{"formula": "NiRu4Y5(110) slab", "sg": "P4/mmm", "case": "slab thickness = 7.1 Å", "xc": "HSE", "remark": "doubtful: it includes the strain energy of another functional's geometry", "γ_surf [J/m^2]": 1.75}
{"formula": "IrGe2(110) slab", "sg": "Fm-3m", "case": "slab thickness = 16.7 Å", "xc": "HSE", "remark": "doubtful: it includes the strain energy of another functional's geometry", "γ_surf [J/m^2]": 1.14}
{"formula": "VIn2O5(001) slab", "sg": "Cmcm", "case": "slab thickness = 15.4 Å", "xc": "SevenNet-0 (machine-learned potential)", "γ_surf [J/m^2]": 0.73}
{"formula": "Cu3Ca2O5(100) slab", "sg": "Cmmm", "case": "slab thickness = 7.7 Å", "xc": "WC", "γ_surf [J/m^2]": 1.22}
{"formula": "ZnPdZrMg(110) slab", "sg": "F-43m", "case": "slab thickness = 18.3 Å", "xc": "vdW-DF-cx", "remark": "doubtful: it includes the strain energy of another functional's geometry", "γ_surf [J/m^2]": 1.69}
{"formula": "Cu4AgNi(11-20) slab", "sg": "P-3m1", "case": "slab thickness = 7.8 Å", "xc": "GGA-PBEsol", "γ_surf [J/m^2]": 1.66}
{"formula": "baryte (BaSO4)", "case": "(100) slab, slab thickness = 4.4 Å", "xc": "DFT-LDA", "remark": "doubtful: it includes the strain energy of another functional's geometry", "γ_surf [J/m^2]": 0.51}
{"formula": "Al2Hf6N(111) slab", "sg": "Fm-3m", "case": "slab thickness = 20.1 Å", "xc": "HSE", "remark": "doubtful: it includes the strain energy of another functional's geometry", "γ_surf [J/m^2]": 1.96}
{"formula": "In3Au(001) slab", "sg": "Pmmn", "case": "slab thickness = 18.1 Å", "xc": "r²SCAN", "γ_surf [J/m^2]": 0.45}
{"formula": "LaYRuCu", "sg": "F-43m", "case": "(110) surface, 4.9 Å film", "xc": "HSEsol+SOC", "remark": "doubtful: it includes the strain energy of another functional's geometry", "γ_surf [J/m^2]": 0.85}
{"formula": "BeH2(110) slab", "sg": "I-42d", "case": "slab thickness = 13.9 Å", "xc": "PET-OMat-S (machine-learned potential)", "γ_surf [J/m^2]": 0.91}
{"formula": "In2Sc3Mg(10-10) slab", "sg": "P-3m1", "case": "slab thickness = 8.6 Å", "xc": "GGA-PBEsol", "γ_surf [J/m^2]": 1.31}